First-principles data

Calculations on the reaction Zr(CH3)* + H* → Zr* + CH4* on Al-terminated D023-ZrAl3(110) with harmonic transition-state theory on r²SCAN+rVV10//rev-vdW-DF2 (remark: the same calculation in rev-vdW-DF2 missed its lab check on barriers; the saddle is only one stage's, and another may be higher; a lower minimum lies just before the saddle; DFT didn't follow the whole path) yield a common logarithm of the rate constant of the forward reaction in s⁻¹ per site, at 200 °C and unit coverages of 6.2, a common logarithm of the rate constant of the forward reaction in s⁻¹ per site, at 300 °C and unit coverages of 7.2 and a common logarithm of the rate constant of the forward reaction in s⁻¹ per site, at 400 °C and unit coverages of 7.9.
With HISS, we obtain for hydrogen interstitial defect in a-In-Sn-O, In/Sn = 1/1 (site-averaged) (remark: a learned potential made the glass; not checked against measurements) a (+1/-1) transition level below the conduction band minimum (only hydride configurations counted for charge -1) of -1.13 eV.
With LDA on r²SCAN+rVV10 geometries, we obtain for a free-standing (010) slab of polar orthorhombic (Pca21) ZrO2 with 6 cation layers (polar axis ∥ c, uncapped, 2×1 cell, Zr-site La doping in the surface cation plane, 2 La and 1 O vacancy per 54 Å²) (remark: not checked against measurements; includes a lasting rearrangement of the host) a La doping energy ΔE with uptake of La2O3 (hexagonal) and release of ZrO2 (monoclinic) of -0.596 eV per La and a vacuum-level offset of the doped film minus that of the undoped film (dopant-side face relative to the opposite face) of -1.93 eV.
With PBE0-D3(BJ) on r²SCAN+rVV10 geometries, we obtain for the reaction Hf-O + HBr → Hf-Br + H-O of one molecule with one Hf-O bond in a-HfSiO4 (one site picked for a low-lying product, d(Hf–O) = 1.95 Å, ∠Hf–O–Hf = 107°, attacked Hf bound to 6 O, leaving O to 2 Hf) (remark: a learned potential made the glass; the molecule splits at another bond first; the attacked bond doesn't fully break) a calculated HOMO–LUMO gap of the product cell at Γ of 5.90 eV.
Calculations on Sb migration by the interstitial mechanism in WSi2 (I4/mmm) with DFT (r2SCAN) yield a transition-state antimony magnetic moment of 0 μB, a defect relaxation volume in the saddle-point configuration of 35.9 Å³, a shortest Sb-Si interatomic distance at the saddle point of 2.41 Å and a shortest Sb-W interatomic distance at the saddle point of 2.64 Å.
Calculations on a Sb atom (in ClHOSb; bonded to O and Cl, and to O of the surface) of the adsorbed product of the step O-SbCl2* + H2O → O-SbCl(OH)* + HCl (earlier: SbCl3 binds at O-H and loses Cl as HCl) on (101) surface of α-cristobalite SiO2 with a single-silanol density of 4.9 nm⁻² (at a coverage of 0.61/nm²) with r²SCAN on r²SCAN+rVV10 geometries (remark: the product may have lower forms; less sure, as electrons probably drifted into a level that the hole pulls down) yield a net Bader charge of the core-ionized antimony atom, core-hole charge included of 2.23 e and a screening electrons gained by the adsorbate with the core hole (Bader count, which overstates charge transfer) of 0.24.
With r²SCAN+rVV10, we obtain for a top Ti atom (originally bonded to 4 O and 2 F) carrying 3 NMe2 (the surface has 3 F fewer) on fluorinated anatase TiO2(101), with 10.3 F per nm² (1.16 nm² cell) (remark: a state may be metastable) a net Bader charge on the Ti atom of 2.17 e, a total Bader charge of the ligands of -1.08 e, an outward relaxation of the Ti atom of 1.70 Å, a minimum Ti-surface bond length of 1.99 Å and a residual coordination number of the Ti atom to the surface of 3.
Calculations on the dissociation of adsorbed SiHCl3 into adsorbed SiHCl2 and Cl on Br-covered, Si-terminated tetragonal MoSi2(112) (6.5 Br nm⁻²) (slab area 1.24 × 10⁻¹⁴ cm² per cell) with harmonic transition-state theory on optB88-vdW//rev-vdW-DF2 (remark: the same calculation in rev-vdW-DF2 missed its lab check on clean surfaces' barriers; the surface itself rearranges; the layer rearranges into a lower form than its reference; the layer has a lower arrangement that the search missed; the barrier may be too high, as the path starts above the reactants' lowest state; counts from the reactant's rearranged layer; the top may be too high, as its layer is in a higher form than the reactant's) yield a log10 of the forward rate constant in s⁻¹ at 200 °C of -12.7, a log10 of the forward rate constant in s⁻¹ at 300 °C of -8.5 and a log10 of the forward rate constant in s⁻¹ at 400 °C of -5.5.
Calculations on Si–Si bond breaking by HF attack on SiH(SiH3)2-SiH3 in water (cluster model for Si) (extra explicit H2O: 6, etchant: 1 mol/L, pathway: direct, no adduct) with LC-ωPBE-D3(BJ)/SMD//B3LYP-D4 (remark: this method missed its lab check) yield a Gibbs free energy of the reactant complex relative to the separated reactants at 25 °C of 27.4 kJ/mol, a transition-state Gibbs energy measured from the separated reactants, for formation of the Si-F bond, breaking of the Si-Si bond and transfer of H, 25 °C of 133.5 kJ/mol and a G_rel of the product complex (25 °C, reference: infinitely separated reactants) of -22.4 kJ/mol.
With DFT (PBEsol), we obtain for randomly placed Ru atoms on Al sites in Ru2Al3 (I4/mmm) (6.0 per 100 lattice sites, or 10% of the Al sites, begun with parallel moments) an RMS atomic displacement from lattice sites of 0.09 Å and a greatest principal strain in any simulation cell with respect to the perfect crystal of equal volume, uncertain by ≤2 points of 2.1 %.
With DFT (r2SCAN), we obtain for nickel germanide (NiGe) (Pnma) (MnP-type, b < a < c, (101)[010] shear, all other stress components relaxed) (remark: the structure may change to another form before the highest stress) a relative volume change at 21% shear strain of 2.6 %, a relative volume change at 21.4% shear strain of 2.6 %, a relative volume change at 22.8% shear strain of 2.0 % and a relative volume change at 24.5% shear strain of 1.9 %.
With DFT (r2SCAN), we obtain for the (111) surface of GaP (F-43m) (18.9 Å slab, with a stepped cut in a cell of 7.71 × 7.71 Å at 60°, on one of the slab's two faces, for the P atom 0.09 Å below the outermost atom) (remark: may depend on the slab's thickness) a net Bader charge of -0.73 e and a minimum P-Ga distance of 2.289 Å.
With LAK with a full core hole on r²SCAN geometries, we obtain for an O atom (of a hydroxyl; neighbours Ga at 2.03 Å (which has 5 O), In at 2.08 Å (4 O); H at 0.981 Å; 0.98 Å from the defect) at interstitial H (charge +1; as a hydroxyl; nearest metals Ga at 2.4 Å, In at 2.7 Å, Ga at 2.8 Å, Zn at 2.9 Å and In at 3.5 Å) in a-InGaZnO4 (low density, 5.53 g/cc) (broadened by 1 eV, energy scale aligned to the experimental peak of ZnO) (remark: such values missed their lab check; a learned potential made the glass) an O K-edge absorption threshold (taken at a cross-section of 0.25 Mb) of 532.28 eV, an O K-edge XAS intensity-weighted average energy (IWAE, 528–548 eV) of 539.19 eV, a photon energy of the 1st of 3 absorption maxima at the oxygen K edge of 532.6 eV, an energy of the 2nd of 3 peaks in the O K-edge XANES of 536.5 eV and an O K-edge XANES peak position (peak 3 of 3) of 546.2 eV.
With DFT (r2SCAN), we obtain for gallium oxide (Ga2O3) (C2/m) (β-Ga₂O₃-type cell with a longest and b shortest, β = 104°, strain applied only perpendicular to the (010) planes, transverse dimensions held constant) (remark: past the first instability in r2SCAN) a lowest phonon frequency at 9% tensile strain (small-supercell wavevectors, translational modes excluded, negative if imaginary) of 1.86 THz, a lowest phonon frequency at 12% tensile strain (small-supercell wavevectors, translational modes excluded, negative if imaginary) of -1.33 THz and a lowest phonon frequency at 18% tensile strain (small-supercell wavevectors, translational modes excluded, negative if imaginary) of -2.58 THz.
With DFT (r2SCAN), we obtain for a complex of a P dopant on a Si site and a Be dopant on a Si site (P_Si–Be_Si) in 4H-silicon carbide (polytype 4H, total charge Q = -1, local symmetry Cs) a mean P–C distance (defect P to 3 C neighbours) of 1.809 Å and a net spin magnetic moment of 0 μB.
Calculations on S bound to the Mo vacancy in dimolybdenum carbide (Mo2C) (Pbcn) with PBEsol on rescaled r²SCAN geometries (remark: not checked against measurements; the lowest interstitial has a host atom off its site, which may take a high barrier to reach; in the undisturbed crystal it would dissolve less, bind to vacancies more strongly and perhaps move faster) yield a log10 of the vacancy concentration per host atom required to trap 50% of the S at 100 °C of -41.9, a log10 of the vacancy concentration per host atom required to trap 50% of the S at 400 °C of -23.3 and a log10 of the vacancy concentration per host atom required to trap 50% of the S at 800 °C of -14.7.
Calculations on SiMe3(NHSiMe3) adsorbed on bare rutile SnO2(110) (coverage 0.78 per nm², intact) with rev-vdW-DF2//r²SCAN+rVV10 (remark: not checked against measurements; depends on the slab's thickness; at best metastable, as a reacted form is lower in r2SCAN+rVV10) yield an adsorption energy E_ads (negative = exothermic) of -1.77 eV.
Calculations on a Co dopant on a Hf site (Co_Hf) in polar orthorhombic hafnium oxide (Pca2_1) with r²SCAN with HSE06 band edges (remark: less sure for a partly filled d or f shell; an unsure finite-size correction; the carriers may be the host's own; a charge may not be stable; the host's gap may be too narrow; this method missed its lab check) yield a (5-/3-) defect level above the top of the valence band of 5.71 eV and a (5-/3-) defect level below the bottom of the conduction band of 0.37 eV.
Calculations on a single interstitial Co atom in a-TeO2 (total cell charge -1, mean over cells of the lowest-energy site) with DFT (r2SCAN) (remark: this method missed its lab check; a learned potential made the glass; charge or spin leaves the guest in some cells) yield a shortest Co–X distance (X = any atom) of 1.90 Å.
Calculations on a Si interstitial (Si_i) in ordered Mg0.125Zn0.875Se (F-43m) (ordered phase of the alloy) with r²SCAN with HSE06 band edges (remark: a lower state may be missing; the guest may have taken a host atom's site; an unsure finite-size correction) yield a ZPL (e⁻ capture at q = +4) of 1.39 eV, a relaxation energy for electron capture in charge state +4 of 0.64 eV and a classical barrier height Eb for radiationless electron capture at defect charge +4 of 0.22 eV.
With DFT (r2SCAN), we obtain for H interstitial near the amorphous Al2O3/amorphous SiO2 interface (on the a-Al2O3 side, 3.0 Å from interface 1, bonds: 1 O at charge +1, 2 Al at charge -1) (remark: one site in one model; a metastable level in HSE06; includes a wider rearrangement of the stack; the H stays a proton, with its electrons on the stack's own atoms; its depth differs with its charge; the same calculation in HSE06 missed its lab check) an Et − Ev (+1/0), a-Al2O3 of 3.95 eV.
With PBEsol ΔSCF on r²SCAN+rVV10 geometries, we obtain for a Ru atom (bonded to 7 C, and to Ta of the surface) of intact adsorbed Ru(EtCp)2 on bare cubic TaN(100), distorted (coverage 0.65 per nm²) (remark: not checked against measurements; the thin slab distorts; the surface is metastable, as it has a lower form; a lower magnetic state wasn't used; partly dissociated, with a bond stretched by over 18%; the slab is probably too thin, so it may be 0.4 eV off; a bond of the surface opens; less sure for a transition metal in a compound) a core-level Ru 3d5/2 binding-energy shift (relative to Ru bonded to 10 C in gaseous Ru(EtCp)2, after adding the adsorbate-free surface's work function) of -2.50 eV.
Calculations on Si2Cl6* dissociation to 2 SiCl3* on NiSi2(111) (Si-terminated) with a preadsorbed CH2CHCH2 coverage of 5.2 nm⁻² (slab area 1.15 × 10⁻¹⁴ cm² per cell) with harmonic transition-state theory on RPBE//rev-vdW-DF2 (remark: the surface itself rearranges; the layer has a lower arrangement that the search missed; the barrier may be too high, as the path starts above the reactants' lowest state; the layer rearranges into a higher form than its reference, and a lower one may exist; the search may have missed a lower arrangement of the layer; the barrier may be too low, as DFT didn't follow the whole path; may be too fast, as any rise to the separated fragments isn't counted; the reactant is unbound in this method, so this means little) yield a log10 of the forward rate constant in s⁻¹ at 200 °C of -78.0, a log10 of the forward rate constant in s⁻¹ at 300 °C of -62.3 and a log10 of the forward rate constant in s⁻¹ at 400 °C of -51.3.
With HSE06 on r²SCAN geometries, we obtain for an O atom (neighbours Zn at 1.92 Å (which has 4 O), In at 2.05 Å (5 O), In at 2.15 Å (6 O); 3.11 Å from the defect) at an O vacancy holding two H (charge 0; as two H on metals; the missing O was bonded to 2 Ga and 1 Zn; nearest metals Ga at 1.6 Å, Ga at 2.1 Å, Zn at 2.1 Å, Ga at 3.2 Å and In at 3.5 Å) in amorphous multicomponent oxide with In, Ga and Zn cations in a mole ratio of 10:1:1 (remark: such values missed their lab check; a learned potential made the glass; includes a lasting rearrangement of the glass; the sign means little, as η is near 1) a ¹⁷O quadrupolar coupling constant C_Q of -5.01 MHz and a ηQ of 0.92.